DFT results

Q: What does r²SCAN give for a (001)-oriented surface of ZrTaSi [I4/mmm] (film thickness 7.3 Å)?
A: The calculated band gap Eg is 0.00 eV.

Task: estimate the HSE06+D3(BJ) result for HfZrTaTeSe5 [Cm].
Answer: calculated band gap Eg 0.00 eV

Q: What does SCAN+rVV10 give for a sheet of Mo2SSeTe2 [Cm] (4-layer stack)?
A: The calculated band gap Eg is 0.81 eV.

Task: estimate the r²SCAN+rVV10 result for Cu3Ag3Al2 [Pmm2].
Answer: calculated band gap Eg 0.00 eV

Q: What does PBEsol give for the (101) surface of La2NiAl4Ge2 [I4/mmm] (4.1 Å film)?
A: The calculated band gap Eg is 0.00 eV.

Q: What does r²SCAN give for CuRu4Ni3 [P2/m]?
A: The calculated band gap Eg is 0.00 eV.

Task: estimate the LDA result for the (001) surface of ZrGa2Al3 [C2/c] (11.7 Å film).
Answer: calculated band gap Eg 0.00 eV

Q: What does r²SCAN give for a (11-20)-oriented surface of AgF2H [R-3m] (film thickness 7.4 Å)?
A: The calculated band gap Eg is 2.33 eV.

Task: estimate the HISS result for a (110)-oriented surface of half-Heusler VRuSb [F-43m] (film thickness 8.4 Å).
Answer: calculated band gap Eg 0.83 eV

Task: estimate the rev-vdW-DF2 result for RuCuAl2 [Fm-3m].
Answer: calculated band gap Eg 0.00 eV

Q: What does HSE12s+SOC give for a (100)-oriented surface of Sr2HfS4 [Pbam] (film thickness 18.2 Å)?
A: The calculated band gap Eg is 2.46 eV.

Task: estimate the PBEsol result for HfZrSi4 [P-1].
Answer: calculated band gap Eg 0.00 eV